compound, space group, case, method, remark, result
Th₃ScAs₄, Pm3̄m, -, SCAN, -, DOS near E_F (about ±0.4 eV) 0.556 states/eV per atom
PtBi2, I4/mmm, -, GGA-PBEsol, -, heat of formation -0.1 eV atom⁻¹
In₃GaP₂Sb₂, Fmm2, -, GGA-PBEsol, -, density 5.288 g/cm³; average nearest-neighbor distance 2.534 Å; lattice parameter a 8.561 Å; length of lattice vector b 8.645 Å; unit-cell edge length c 12.21 Å; average distance from Ga to its 4 nearest neighbors 2.516 Å
ordered Si₀.₅Sn₀.₅, R3m, "Ga_Si (next to 3 Si and 1 Sn), with 6.25% gallium", PW91, -, DOS near E_F (about ±0.4 eV) 0.092 states/eV per atom
LaLuO₂Cl₂, Imma, -, GGA-PBE, -, ⟨ε_∞⟩ 4.276; static refractive index n(0) averaged over directions 2.068
HfZrSe₂Te₂, P2/m, "Vac_Hf⁰, 24-atom supercell, referenced to the pure elements", optB88-vdW, doubtful: it includes the strain energy of another functional's geometry, E_form 4.9 eV
HfTaTe₄, P2/m, "ultrathin sheet, 1 layer thick", rev-vdW-DF2, -, heat of formation -0.4 eV atom⁻¹
C49 hafnium digermanide, -, "(001) facet, 9.3 Å thick film", GGA-PBE, -, DOS near E_F (about ±0.2 eV) 0.352 states/eV per atom